Calculated properties

compound; system; functional; remark; result
Mo(NH3)P(PF3)4 adsorbed on the Mo/N-terminated (001) surface of β-Mo2N; -; rev-vdW-DF2; this method missed its lab check; formation energy relative to Mo(s), HF(g), PH3(g), NH3(g) and H2(g) -12.07 eV
Hf(HCl)(NH)Cl3 adsorbate on the Hf/N-terminated HfN(100) facet; -; RPBE//rev-vdW-DF2; "the same calculation in rev-vdW-DF2 missed its lab check; some starts fell apart, so it may be short-lived"; formation energy w.r.t. Hf(s) + HCl(g) + NH3(g) + H2(g) -7.43 eV
interstitial O near the interface of HfO2/SiO2 on Si(110); 1.1 Å into the amorphous HfO2 from interface 3, the second interface of SiO2 with HfO2, bonded to 3 Hf + 1 O at charge 0, bonded to 2 Hf at charge -2, Fermi level at the VBM of Si, against O2 molecules; DFT-HSE06; "one site in one model; not checked against measurements"; "formation energy (q = 0) 1.19 eV; formation energy (q = -1) 0.70 eV"
interstitial H near the interface between nitrided SiO2 and the polar faces of 4H-SiC; 4.7 Å into the 4H-SiC from interface 2, the C face, (000-1), of 4H-SiC against nitrided SiO2, bonded to 1 C at charge +1, bonded to 4 Si at charge -1, Fermi level at the VBM of 4H-SiC, against H2 molecules; DFT-r2SCAN; "one site in one model; not checked against measurements"; "formation energy (q = +1) 1.06 eV; formation energy (q = 0) 2.95 eV"
SiCl3OCH(CH2N(CH3)2)(CH3)/NiSi(010) (Ni/Si-terminated, b < a < c); -; RPBE//rev-vdW-DF2; "the same calculation in rev-vdW-DF2 missed its lab check; the surface itself rearranges; may include a sideways shift of the top layer, which this method favours"; formation energy (against CH4(g), NH3(g), H2O(g), SiH4(g), HCl(g) and H2(g)) 2.87 eV
Al(N(CH3)3) adsorbed on Al-terminated D023-ZrAl3(110); -; rev-vdW-DF2; this method missed its lab check; formation energy w.r.t. Al(s) + CH4(g) + NH3(g) + H2(g) 1.83 eV
CH3N(CH)CH2 adsorbed on Al-terminated Ni2Al3(10-11); -; rev-vdW-DF2; this method missed its lab check; reaction energy to form it from the gases CH4, NH3 and H2 2.07 eV
oxygen interstitial near the interface between orthorhombic Hf0.5Zr0.5O2(100) and amorphous SiO2; 1.6 Å into the orthorhombic Hf0.5Zr0.5O2 from interface 2, bonded to 2 Hf + 1 O + 1 Zr at charge +2, bonded to 1 Hf + 2 Zr at charge -2, Fermi level at the VBM of orthorhombic Hf0.5Zr0.5O2, against O2 molecules; DFT-r2SCAN; "one site in one model; includes a wider rearrangement of the stack; the defect moves or rebonds away from this site; not checked against measurements"; "formation energy (q = -1) 2.64 eV; formation energy (q = -2) 3.48 eV"
V_Ge center in the near-interface region of SiO2-on-Si0.5Ge0.5(001) with Si0.5Ge0.5 strained in plane to Si; 2.1 Å deep on the Si0.5Ge0.5 side of interface 1, site with 2 Ge and 2 Si bonds, EF = E_VBM(Si0.5Ge0.5), μ from Ge; DFT-r2SCAN; "one site in one model; the defect moves or rebonds away from this site; the carrier is trapped on other atoms nearby; its rebonding leaves an atom further out short of a bond; not checked against measurements"; formation energy (q = -1) 1.77 eV
SiCl* on Si-terminated TaSi2(10-12) precovered with 11.8 Si*/nm²; lateral cell area: 1.53 nm²; optB88-vdW//rev-vdW-DF2; "the same calculation in rev-vdW-DF2 missed its lab check on clean surfaces; the surface itself rearranges; the layer rearranges into a higher form than its reference, and a lower one may exist"; "reaction energy to form it from the gases SiH4, HCl and H2 -1.38 eV; weakening of adsorption relative to the clean surface (positive if weaker) 0.09 eV"
HCO on I/Mo(110) at an I precoverage of 5.3 atoms/nm²; lateral cell area: 1.12 nm²; RPBE//rev-vdW-DF2; the same calculation in rev-vdW-DF2 missed its lab check on clean surfaces; "reaction energy to form it from the gases CH4, H2O and H2 1.85 eV; weakening of adsorption relative to the clean surface (positive if weaker) 0.89 eV"
atomic B adsorbed on Ir(111) precovered with 21.3 B per nm²; 1.03 nm² cell; RPBE//rev-vdW-DF2; "the same calculation in rev-vdW-DF2 missed its lab check on clean surfaces; the search may have missed a lower arrangement of the layer"; "ΔEf [BH3(g)/H2(g) reference] -0.80 eV; weakening of adsorption relative to the clean surface (positive if weaker) 0.36 eV"